orthorhombic NiSi(011)/wurtzite-stannite Cu2HgSiS4(110) interface | r2SCAN+rVV10 | shortest distance across 2.16 Å | interface dipole 0.279 eV
Fd-3m Si(111) on I41/amd HfSiO4(100) | r2SCAN+rVV10 | shortest distance across 1.80 Å
3C-Ag(111)/M-NdNbO4(22-1) interface, fit 3 | r2SCAN+rVV10 | shortest distance across 2.24 Å | interface dipole 0.339 eV
CrSi2-type TaGe2(0001)/hexagonal Ho(0001) interface | r2SCAN+rVV10 | work of separation 3.31 J/m² | shortest distance across 2.69 Å | contact potential 1.01 eV
Cmcm Zr3AlN(001) on Imma Zn2SnO4(010) [spinel (110)] | r2SCAN+rVV10 | shortest distance across 2.00 Å | interface dipole -0.628 eV
Fm-3m Ni(110) on I-42m Cu2CdSiTe4(110) | r2SCAN+rVV10 | shortest distance across 2.22 Å | interface dipole -0.598 eV
cubic Xe(100)/tetragonal K2PtCl4(001) interface | r2SCAN+rVV10 | work of separation 0.114 J/m² | shortest distance across 3.60 Å | interface dipole 0.261 eV
Ni7Co4Fe (P-1) | r2SCAN | energy of formation -0.03 eV/atom
cubic TiN(100)/cubic InP(100) stack | r2SCAN+rVV10 with HSE06 band edges (remark: this method failed a lab check: a barrier's change between two metals on one substrate) | electron barrier 0.149 eV | hole barrier 1.23 eV
R-3m NaYS2(0001) on F-43m GaAs(111)A, fit 3 | r2SCAN+rVV10 | work of separation 0.693 J/m² | shortest distance across 2.68 Å | interface dipole -2.71 eV
PtTe2 on MoSe2 | r2SCAN+rVV10 with HSE06 band edges | electron barrier from the lower sheet into the upper -0.159 eV
orthorhombic FeSe2(101)/rhombohedral LaCuO2(01-12) interface | r2SCAN+rVV10 | work of separation 0.537 J/m² | shortest distance across 2.14 Å | interface dipole 0.719 eV
orthorhombic AuSn4(001)/cubic C(111) interface | r2SCAN+rVV10 | shortest distance across 2.26 Å
BaAs2P (C2/m) | HSE06 with spin-orbit coupling where it matters, averaged at 300 K | mean hole mass in HSE06 0.56 mₑ
TiAl(101) on Al2O3(0001) (corundum structure) | r2SCAN+rVV10 with HSE06 band edges | electron barrier 4.37 eV
WSi2(110)/ML Bi2Te3 junction | r2SCAN+rVV10 | unrelaxed work of separation 1.34 J/m² | spacing 2.73 Å | work function of the contact 4.33 eV | change of vacuum level on adding the sheet 0.0663 eV
Pnma NiSi(001) on Cmc21 Bi2GeO5(110) | r2SCAN+rVV10 (remark: this method failed a lab check: work of separation) | work of separation 1.94 J/m²
orthorhombic Sb2S3(100) grown on rhombohedral Ba3As2O8(01-12) | r2SCAN+rVV10 with HSE06 band edges | valence offset (film less substrate) 2.17 eV | conduction offset (film less substrate) -2.31 eV
Im-3m Ta(110) on F-43m YPtSb(110) | r2SCAN+rVV10 with HSE06 band edges (remark: this method failed a lab check: a barrier's change between two metals on one substrate) | electron barrier 0.555 eV | hole barrier 0.0875 eV
Nb(110) on MgF2(100) (rutile type) | r2SCAN+rVV10 with HSE06 band edges | electron barrier 2.34 eV
Bi on top of InAlP2(001) | r2SCAN | interface energy 0.587 J/m²
cubic SiC2N4(100) grown on orthorhombic Ag3PS4(100) | r2SCAN+rVV10 with HSE06 band edges | valence offset (film less substrate) -1.45 eV | conduction offset (film less substrate) 1.81 eV
bilayer with HfS2 on top of MoxW1−xSe2 (x = 0.5) | r2SCAN+rVV10 with HSE06 band edges | electron barrier from the lower sheet into the upper -1.16 eV
TaNbO4 (C2/m) | r2SCAN | shear modulus 64 GPa | Young's modulus 172 GPa